At the HSE level, HfZrSi$_{2}$O$_{8}$ (I$\bar{4}$) (-1.2% isotropic strain within the (001) plane) shows a calculated smallest direct gap of 6.424 eV.
At the GGA-PBEsol level, CdZn$_{3}$Se$_{4}$ (Amm2) (remark: without LO-TO splitting) shows a top optical phonon of 227 cm-1.
At the r²SCAN level, Ag$_{2}$MgSiS$_{3}$Se (Cm) (remark: doubtful) shows a hole mass (harmonic mean over directions) of 0.983 m_e.
At the GGA-PBEsol level, Ga$_{2}$NP (R3m) shows an energy of formation of -0.24 eV/atom.
At the GGA-PBEsol level, Rb$_{2}$NaKH$_{4}$ (Cmmm) (remark: without LO-TO splitting) shows a top optical phonon of 831 cm-1.
According to MACE-MPA-0 (machine-learned potential), B$_{3}$AlPSb$_{3}$ (R3m) has an elastic constant C44 of 32.51 GPa, a Poisson's ratio (Hill average) of 0.358, a Vickers hardness (empirical estimate) of 4.573 GPa, a longitudinal speed of sound in a polycrystal of 5.213 km/s, a transverse speed of sound in a polycrystal of 2.453 km/s and an elastic Debye temperature of 309.2 K.
According to PET-OMat-S+D3(BJ) (machine-learned potential), Al$_{4}$Ga$_{4}$P$_{3}$As$_{4}$Sb (Pm) has an energy of formation of -0.34 eV/atom.
At the HSE level, Ba5SSe4 (Immm) shows a calculated smallest direct gap of 2.969 eV.
At the GGA-PBEsol level, Ca6SnO8 (Fm-3m) (on the lattice of Cd6SnO8) shows a calculated smallest direct gap of 3.444 eV.
According to HSE, YPt2Cu (P4/mmm) (on the lattice of YPt2Pd) has a lowest optical phonon at the zone centre (negative if imaginary) of 51.47 cm⁻¹.
According to GGA-PBEsol, BaPt3P (P4mm) has a lowest optical phonon at the zone centre (negative if imaginary) of 77.33 cm⁻¹.
At the AM05 level, BaGa$_{4}$Zn$_{3}$ (P4/mmm) shows a density of states within about 0.2 eV of the Fermi level of 0.401 states/eV per atom.
According to r²SCAN, Nb$_{2}$WMo (Fm$\bar{3}$m) has a lattice constant a of 6.447 Å, a density of 11.54 g/cm³ and a mean distance to the nearest neighbour of 2.792 Å.
According to r²SCAN, ScAsO$_{3}$ (R3m) (in the unit cell of YAsO$_{3}$) (remark: without LO-TO splitting) has a top optical phonon of 660 cm-1.
According to HSE, CoAl$_{2}$ (P4/mmm) has a volume of 14.4 Å³/atom.
According to PBEsol+DMFT, Y$_{2}$Co$_{2}$Cu (Immm) has a largest lasting moment of a d shell in the paramagnet of 0.279 μB, a largest instantaneous moment of a d shell of 1.433 μB and a mass enhancement of the quasiparticles of 1.394.
At the DFT-LDA level, Ta$_{2}$Pb (I4/mmm) shows a density of states within about 0.2 eV of the Fermi level of 0.424 states/eV per atom and a mean Fermi velocity of 5.356 10⁵ m/s.
According to HSE, ZnPtAl$_{5}$ (P4/mmm) (in the unit cell of MgPtAl$_{5}$) has a calculated band gap of 0.00 eV.
At the GGA-PBEsol level, H$_{8}$PNF$_{2}$ (F$\bar{4}$3m) shows a mean electronic relative permittivity of 2.951, a long-wavelength refractive index (mean over directions) of 1.718 and a birefringence (extraordinary less ordinary index) of 0.000.
According to HSE06+BSE, fergusonite yttrium orthoniobate has a binding energy of the lowest direct exciton of 0.880 eV, an energy of the lowest bright exciton of 4.849 eV and a refractive index at 589 nm with excitons of 2.214.
According to PET-OMat-S (machine-learned potential), AgCuIn$_{2}$Te$_{4}$ (I$\bar{4}$2m) (remark: without LO-TO splitting) has a top optical phonon of 164 cm-1.
According to HSE, Zr$_{2}$InAl (P4/mmm) (+0.5% isotropic strain within the (100) plane) has a density of states within about 0.2 eV of the Fermi level of 0.510 states/eV per atom, a mean Fermi velocity of 5.197 10⁵ m/s, an energy relative to the unstrained cell of 0.734 meV/atom and a mean in-plane stress, positive in tension of 1.106 GPa.
According to HSE, Nb7Au (P4/mmm) (at 16 GPa) has a volume of 16.5 Å³/atom.
At the DFT-LDA level, In$_{4}$N$_{3}$P (Pm) (remark: doubtful: it includes the strain energy of another functional's geometry) shows an energy of formation of -0.18 eV/atom.